DFT-PBE gives tetragonal CdS3Zn2 (I-4m2) (+2% biaxial strain in the (001) plane) a unit-cell edge length a of 4.028 angstrom, a cell parameter along the c axis of 16.55 angstrom, a ρ_calc of 4.199 g cm⁻³, an average nearest-neighbor distance of 2.415 angstrom, a shortest Zn nearest-neighbour distance of 2.387 angstrom and a longest Zn bond length in the first coordination shell of 2.391 angstrom.
DFT-PBEsol predicts that tetragonal CGeSi2 (P-4m2) has a unit-cell edge length a of 3.411 angstrom, a cell parameter along the c axis of 5.114 angstrom, a ρ_calc of 3.929 g cm⁻³ and an average nearest-neighbor distance of 2.058 angstrom.
DFT-PBE predicts that tetragonal C2Fe5Ho2Si (P4/mbm) has a unit-cell edge length a of 8.915 angstrom and a cell parameter along the c axis of 2.887 angstrom.
PBE+U predicts that SrCrMnO4 (Pmmn) has a unit-cell edge length a of 6.169 angstrom, a b lattice parameter of 11.79 angstrom and a cell parameter along the c axis of 5.143 angstrom.
DFT-PBEsol predicts that trigonal AlGaInP3 (P3m1) (P3m1 order with 33% unlike pairs) has a unit-cell edge length a of 3.957 angstrom, a cell parameter along the c axis of 9.700 angstrom, a ρ_calc of 3.844 g cm⁻³ and an average nearest-neighbor distance of 2.384 angstrom.
DFT-PBEsol predicts that trigonal Pb3S2Se (P-3m1) (+0.75% uniaxial strain along [11-20]) has a unit-cell edge length a of 4.221 angstrom, a cell parameter along the c axis of 20.62 angstrom, a ρ_calc of 7.944 g cm⁻³, an average nearest-neighbor distance of 2.975 angstrom, a shortest Pb nearest-neighbour distance of 2.953 angstrom and a longest Pb bond length in the first coordination shell of 3.040 angstrom.
DFT-PBEsol gives orthorhombic Eu2MgO3 (Immm) (-0.8% biaxial strain in the (010) plane) a unit-cell edge length a of 3.256 angstrom, a b lattice parameter of 4.876 angstrom, a cell parameter along the c axis of 10.15 angstrom, a ρ_calc of 7.752 g cm⁻³, an average nearest-neighbor distance of 2.266 angstrom and a shortest Eu nearest-neighbour distance of 2.365 angstrom.
DFT-PBEsol gives hexagonal AlCTiW (P-6m2) (at 8 GPa) a unit-cell edge length a of 2.961 angstrom, a cell parameter along the c axis of 13.37 angstrom, a ρ_calc of 8.860 g cm⁻³ and an average nearest-neighbor distance of 2.240 angstrom.
DFT-PBE predicts that ZrTiO4 (Cmmm) has a unit-cell edge length a of 6.708 angstrom, a b lattice parameter of 6.779 angstrom, a cell parameter along the c axis of 3.133 angstrom, a ρ_calc of 4.734 g cm⁻³ and an average nearest-neighbor distance of 2.006 angstrom. In experiments on ZrTiO4 (orthorhombic, Pbcn), the density is 5.15 g/cm³ (theoretical density from unit cell).
DFT-PBEsol gives trigonal CuInNi (P3m1) (at 15 GPa) a unit-cell edge length a of 4.153 angstrom, a cell parameter along the c axis of 10.25 angstrom, a ρ_calc of 10.29 g cm⁻³, an average nearest-neighbor distance of 2.492 angstrom, a shortest Cu nearest-neighbour distance of 2.510 angstrom and a longest Cu bond length in the first coordination shell of 2.977 angstrom.
PBE+U predicts that tetragonal Ba2FNiO3 (P4/nmm) has a unit-cell edge length a of 3.957 angstrom and a cell parameter along the c axis of 14.23 angstrom.
DFT-PBEsol gives rhombohedral ordered Sn0.1Si0.4Ge0.5 (R3m) (-1% biaxial strain in the (0001) plane) a unit-cell edge length a of 3.951 angstrom, a cell parameter along the c axis of 49.32 angstrom, a ρ_calc of 4.440 g cm⁻³, an average nearest-neighbor distance of 2.410 angstrom, a shortest Si nearest-neighbour distance of 2.375 angstrom and a longest Si bond length in the first coordination shell of 2.412 angstrom.